Calculated properties

compound	space group	case	theory	remark	result
Mo	Im-3m	free-standing 1.12 nm thick (110) film, 5 atomic layers, with 7.1 N atoms/nm² adsorbed in an ordered layer on the top face, 300 K, current along [1-1-1]	r²SCAN	not checked against measurements	ballistic-limit G/W 12.9 G₀/nm; ballistic electrical conductance divided by cross-section area 0.898 ×10¹⁵ S/m²; ballistic conductance per unit area relative to bulk 0.746; conductivity relative to bulk at the same constant relaxation time 0.525; ballistic conductance relative to the clean film along the same crystal direction 0.676
Hf(NEtMe)4 adsorbed on W(110), with half a layer of O in threefold hollows (2×1)	-	coverage 0.59 per nm², intact	r2SCAN+rVV10	partly dissociated, with a bond stretched by over 18%; at best metastable, as a reacted form is lower in r2SCAN+rVV10	adsorbate net charge from Bader analysis 0.32 e; ΔWF on adsorption -1.39 eV
gas-phase dissociation SiMe3(Me-amd) → SiMe2(Me-amd) + CH3	-	Me-amd: N,N'-dimethylacetamidinato	PBE0-D3(BJ)//ωB97X-D3(BJ)	not checked against measurements	BDE at 0 K 3.41 eV
surface reaction CH₂CH* → C₂H₂* + H* on the Si-terminated MnP-type RhSi(011) surface (axes b < a < c)	-	-	rev-vdW-DF2	not checked against measurements	reaction energy with each species adsorbed separately 0.05 eV
gas-phase reaction e + LaCl → Cl⁺ + La + 2e	-	-	CCSD(T)//ωB97X-D3(BJ)	not checked against measurements; includes a large, rough spin-orbit shift; a ground state's spin is unsure; spin-contaminated; an atom's spin-orbit lowering may be too small	thermodynamic energy threshold E_thr at 0 K 17.90 eV
non-crystalline SiO₂ carrying 4.1 OH per nm² of surface	-	C atom (in C6H16HfN2; bonded to 3 H and N; one of 2 alike) of the adsorbed product of the step O-H* + O-Hf(NEtMe)3* → (O)2Hf(NEtMe)2* + HNEtMe (earlier: Hf(NEtMe)4 binds at O-H and loses NEtMe as HNEtMe), coverage 0.69 per nm²	r2SCAN ΔSCF on r2SCAN+rVV10 geometries	not checked against measurements; one small patch, and a learned potential made the glass; the surface is metastable, as it has a lower form; the product may have lower forms	C 1s binding energy shift vs. C bound to 3 H and N in gaseous TEMAH 0.22 eV; C 1s initial-state shift vs. C bonded to 3 H and N in TEMAHf vapor 0.73 eV; screening contribution to the C 1s binding energy shift with respect to C bound to 3 H and N in gaseous TEMAH -0.51 eV
Ge(111) whose outermost Ge atoms each hold one H	-	reaction Ge-H* + HfCl4 → Ge-HfCl3* + HCl (ligand exchange on a hydrogen-ended surface), 1.25 nm² cell	rev-vdW-DF2//r2SCAN+rVV10	not checked against measurements	E_ads before reaction (negative = bound) -0.37 eV; energy of the separated products relative to the separated reactants 1.14 eV; product-complex energy relative to the separated reactants (products adsorbed, not yet desorbed) 0.95 eV; energy needed to release the adsorbed product into the gas phase 0.19 eV
Al(CH₃)I₂* on Al-terminated θ-CuAl₂(001)	-	-	optB88-vdW//rev-vdW-DF2	the same calculation in rev-vdW-DF2 missed its lab check	adsorbate binding energy (negative = attractive) -2.03 eV; formation energy relative to Al(s), CH₄(g), HI(g) and H₂(g) -3.55 eV
OH-terminated anatase TiO₂(001) (4.7 terminal OH nm⁻²)	-	C atom (in C6H6N; bonded to H and 2 C; one of 5 alike) of the adsorbed product of the step OH* + aniline → NHPh* + H2O, coverage 0.78 per nm²	r2SCAN+rVV10	the real surface's full reconstruction is left out; the product may have lower forms	bond distance R(C–H) 1.08 Å; length of the shortest carbon–carbon bond 1.39 Å; d_max(C–C) 1.41 Å; perpendicular height above the outermost heavy atom of the adsorbate-free substrate 2.4 Å
zinc-blende gallium monoarsenide	-	gallium vacancy, charge -3, atom: As with 3 Ga at 2.42 Å, 2.2 Å from the defect	PBEsol ΔSCF on r2SCAN geometries	such values missed their lab check; one k-point can split like atoms by about 0.3 eV	EB(As 3d) − EB(As 3d, perfect crystal) -1.19 eV
cubic copper	Fm3̄m, #225	chlorine substitutional	r²SCAN	-	relaxation volume in a 216-site supercell 8.7 Å^3; distance from the point-defect atom to the closest copper atom 2.62 Å; Bader charge on the Cl point-defect atom -0.61 e
monoclinic hafnium zirconate	Pc, #7	substitutional nitrogen impurity at the oxygen site, polar orthorhombic phase, Hf and Zr in alternate (001) planes, charge +3, on the O site with 2 Zr at 2.04 to 2.16 Å and 1 Hf at 2.13 Å, atom: Hf with 6 O at 2.05 to 2.13 Å and 1 N at 2.19 Å, 2.2 Å from the defect	r²SCAN	-	Hf Bader charge q (ground state) 2.59 e; shift in the QTAIM atomic charge of Hf from its value in the defect-free crystal -0.07 e
gas-phase protolysis CuCl + (CH3)3CNH2 → Cu((CH3)3CNH) + HCl	-	-	PW6B95-D3(BJ)//ωB97X-D3(BJ)	the same calculation in ωB97M-V missed its lab check on transition metals' reaction enthalpies	ΔrH(298 K) 135.9 kJ/mol
GaH(PH₃)⁺ + H dissociation pathway of isolated GaH₂(PH₃)⁺	-	-	ωB97M-V//ωB97X-D3(BJ)	not checked against measurements	fragmentation energy at 0 K 3.31 eV
initially clean a-HfO₂ after O → 2 Br exchange at 5.0 O sites per nm²	-	reaction O(surface) + 2 HBr(g) → 2 Br(surface) + H2O(g), 1.20 nm² cell	r2SCAN+rVV10	not checked against measurements; a rebuilt layer, which a real surface needn't reach; one patch of a glass that a learned potential made	mean ΔE_rxn from zero up to this coverage -1.35 eV; average ΔE of reaction over the coverage range from 2.5 per nm² to the present coverage -0.65 eV
OH-terminated disordered RuO₂ layer on Ru(0001) at 3.8 OH/nm², modelling native ruthenium oxide	-	reaction MoOCl4 → MoOCl3* + Cl*, 1.57 nm² cell, gas at 10 Pa	transition-state theory on optB88-vdW//r2SCAN+rVV10	r2SCAN+rVV10 missed its lab check on sticking probabilities; a lower path may exist; a structure isn't fully relaxed; includes a rearrangement of the surface; its electronic state is in doubt; one patch of a glass that a learned potential made; the product can fall back, so it assumes a further step that takes 1 s; with estimated vibrations	log10 of the net rate per site in s⁻¹ at 150 °C, ignoring competing reactions -3.4; log10 of the net rate per site in s⁻¹ at 250 °C, ignoring competing reactions -2.8; log10 of the net rate per site in s⁻¹ at 350 °C, ignoring competing reactions -2.4; log10 of the net rate per site in s⁻¹ at 450 °C, ignoring competing reactions -2.4
amorphous In-Ga oxide (In:Ga = 1:1)	-	In atom (bonded to 5 O; 2.77 Å from the defect) at interstitial H (charge -1; as a hydroxyl; nearest metals Ga at 2.5 Å, In at 2.6 Å, In at 2.8 Å, In at 2.9 Å and In at 3.0 Å)	r²SCAN	such values missed their lab check, which had only other elements; a learned potential made the glass; metals trap two of the electrons, and in HSE06 such forms are almost never as stable as charge +1; includes a lasting rearrangement of the glass; the sign means little, as η is near 1	¹¹⁵In quadrupolar coupling constant C_Q -275 MHz; electric field gradient asymmetry parameter 0.93
hydroxylated tetragonal SrTiO3(001), SrO-ended, with 3.3 OH that bridge two Sr and 3.3 lattice OH per nm²	-	etch step HF(g) → F (on 2 Sr) + H (on 1 OH) (HF splitting its H-F bond, starting over Sr and O), 1.21 nm² cell	r2SCAN+rVV10	the surface is metastable, as it has a lower form	reaction ZPE change, ΔZPE_rxn (product minus separated reactants) 0.10 eV
a-MoO₃ with 4.1 OH/nm² (Mo native oxide model)	-	reaction O-H* + MoO2Cl2 → O-MoO2Cl* + HCl, 1.46 nm² cell	HSE06-D3(BJ)//r2SCAN+rVV10	not checked against measurements; one patch of a glass that a learned potential made	reaction energy between isolated reactants and isolated products -0.19 eV
cyclo[C(CH(CH₃)₂)CH₂CH₂CH(CH₃)CHCH](ads) on Ru(0001)	-	-	rev-vdW-DF2	-	shortest C–Ru bond length between adsorbate and surface 2.17 Å; shortest H–Ru bond length between adsorbate and surface 1.99 Å; longest C-C bond length in the adsorbate 1.54 Å; C-H bond length of the adsorbed species 1.14 Å
the gas-phase addition MoO2F2 + N2H4 → MoO(NH2NH)(OH)F2	-	-	ωB97X-D3(BJ)	-	Hirshfeld charge at the Mo center of the product 0.94 e
Te–Lu pair (neutral atoms, isolated)	-	lowest electronic state found, relative to the separate atoms	scalar-relativistic PBE0	not checked against measurements	two-body interaction energy at 0.9 Å separation 441.9 eV; two-body interaction energy at 1 Å separation 283.1 eV; two-body interaction energy at 1.1 Å separation 185.5 eV; two-body interaction energy at 1.2 Å separation 123.0 eV; two-body interaction energy at 1.3 Å separation 82.20 eV; two-body interaction energy at 1.4 Å separation 54.97 eV
MgCp2 adsorbed on hydroxylated wurtzite ZnO(10-10), with 3.0 terminal OH, 3.0 bridging OH and 3.0 H2O per nm²	-	coverage 0.75 per nm², intact	rev-vdW-DF2//r2SCAN+rVV10	not checked against measurements; partly dissociated, with a bond stretched by over 18%; the gap nearly closes, so it's sensitive to the cell and method; a bond of the surface opens	electronic adsorption energy ΔE_ads, exothermic negative -1.09 eV
tetragonal (P42/nmc) ZrO2 with In on 6.25% of the cation sites and compensating vacancies on 1.56% of the O sites	-	clamped to the polar phase's (001) plane at 0% biaxial strain, in its own lowest orientation, one quasi-random Zr30In2O63 cell	DFT-LDA	not checked against measurements	theoretical Eg (counting any defect levels) 3.56 eV
WF₆ on the bare (111) surface of bixbyite In₂O₃	-	coverage 0.56 per nm², intact	r2SCAN+rVV10	at best metastable, as a reacted form is lower in r2SCAN+rVV10	adsorbate net charge from Bader analysis -0.44 e; adsorption-induced change in vacuum level, ΔE_vac 0.82 eV
3C-carborundum	F4̄3m, #216	substitutional lithium impurity at the silicon site, neutral, 3 unpaired electrons	HSE	from a small supercell, whose images affect the defect strongly	minimum principal value of the onsite force-constant tensor Φii of the lithium atom 5.1 eV/Å²; middle eigenvalue of the on-site force-constant matrix of Li 5.2 eV/Å²; Li self-force constant along the stiffest principal axis 5.2 eV/Å²
first transition state in the aqueous cleavage of the Si-Si bond of SiH2(OH)-Si(SiH3)3 (a cluster model of silicon) by water	-	3 further explicit waters, in pure water, direct path with no adduct; at this point: Si-O forms, Si-Si breaks and H transfer	B3LYP-D4/C-PCM	-	internuclear distance of the scissile Si–Si bond to the leaving group 3.495 Å; absolute value of the imaginary frequency 39 cm⁻¹; incipient Si–O bond length 1.705 Å; entering group–reaction centre–leaving group angle 174 °
lone Pb atom on a substrate-free h-BN monolayer with a four-atom hole left by taking out one B and its three nearest neighbours	-	-	r2SCAN+rVV10	not checked against measurements; the path didn't fully converge; assumes that the spin changes freely	penetration barrier through the sheet from the landing site 3.06 eV
the reaction CH2C* → CH2* + C* on Hf/N-terminated HfN(100)	-	-	rev-vdW-DF2	not checked against measurements; the program warned about an electronic state	reaction energy with each species adsorbed separately 0.68 eV
an isolated pair of neutral Cd and La atoms	-	lowest electronic state found, relative to the separate atoms	scalar-relativistic r2SCAN	not checked against measurements; r2SCAN's free La atom has a configuration that isn't the lowest in CCSD(T)	two-body interaction energy at 3 Å separation -0.448 eV
W⁻ formation from gaseous W(NO) by electron attachment with loss of neutral NO	-	-	CCSD(T)//ωB97X-D3(BJ)	not checked against measurements; some of this molecule's thresholds have a large triples correction; a ground state's spin is unsure	thermodynamic energy threshold E_thr at 0 K 1.81 eV
rutile tin(IV) oxide	-	hydrogen–indium defect pair (Hᵢ–In_{Sn}), in its lowest form at each charge	HSE	the supercell may bias an open shell's anisotropy; not checked against measurements	(+1/0) charge transition level above the VBM at -1.5% hydrostatic volume change 0.233 eV; (+1/0) charge transition level above the VBM at +1.5% hydrostatic volume change 0.277 eV; (+1/0) charge transition level above the VBM at -2% biaxial strain in the (001) plane 0.237 eV; (+1/0) charge transition level above the VBM at +2% biaxial strain in the (001) plane 0.286 eV; ε(+1/0) − E_VBM for the lowest-energy orientation under [100] uniaxial stress at -1% strain 0.256 eV; ε(+1/0) − E_VBM for the lowest-energy orientation under [100] uniaxial stress at +1% strain 0.261 eV